Computed values

- RuCo₂NiAl₄ (space group P4/mmm), biaxial ε_∥ = -2.4%, (100) plane: HSE06 density of states within about 0.2 eV of the Fermi level 0.223 states/eV per atom, spin polarisation near the Fermi level 8.58 %, largest spin moment on one atom 1.220 μB
- Na2LiCa6N3Se3 (space group C2/m), +3% biaxial strain in the (100) plane: HSE06 calculated band gap 1.71 eV
- ordered MoSn₀.₅Si₀.₅ (space group R3m): PET-OMat-S (machine-learned potential) elastic constant C44 87.94 GPa, Poisson's ratio (Hill average) 0.341, longitudinal speed of sound in a polycrystal 5.356 km/s, transverse speed of sound in a polycrystal 2.629 km/s, elastic Debye temperature 342.4 K
- YAlB₂O₆ (space group R-3): PBEsol lowest optical phonon at the zone centre (negative if imaginary) 146.3 cm⁻¹
- InGeTe₂ (space group P4/mmm): LDA (remark: doubtful: it includes the strain energy of another functional's geometry) energy of formation -0.15 eV per atom
- NbW₂Al (space group I4₁/amd): PET-OMat-S (machine-learned potential) volume 16.4 Å³ per atom
- CdBi2S4 (space group R-3m), +1.5% uniaxial strain along [1-100]: rev-vdW-DF2 mean electron mass 0.21 electron masses
- Cr₂Ru₃Rh₃Hg₄ (space group Pmmm): r2SCAN (remark: doubtful: it includes the strain energy of another functional's geometry) energy of formation 0.28 eV per atom
- Fe₄P₅O₁₃ (space group P-1): vdW-DF2 (remark: not the ground state; doubtful: the cells may be in different spin or electronic states, so their differences needn't come from the stated change) net moment 0.79 μB per atom
- TaCo (space group Pmma), same cell size and shape as TaIr: HSE06 density of states within about 0.4 eV of the Fermi level 0.697 states/eV per atom
- TaW₇ (space group P4/mmm), biaxial ε_∥ = +1%, (100) plane: r2SCAN calculated band gap 0.00 eV
- thortveitite-type Mn₂As₂O₇, magnetic ordering: ferromagnetic: PBEsol calculated band gap 0.00 eV
- RuTi₂O₆ (space group P312), same cell size and shape as TaTi₂O₆: r2SCAN net moment 0.22 μB per atom
- Sc₂FeAlC (space group P4/mmm), at p = 6 GPa: r2SCAN change in volume -4.125 %
- ordered ZnS₀.₆Se₀.₄ (space group R3m), -0.75% axial strain in the [0001] direction: MACE-MPA-0+D3(BJ) (machine-learned potential) volume 20.7 Å³ per atom
- TaMoO5 (space group Pmma): PBEsol volume 12.2 Å³ per atom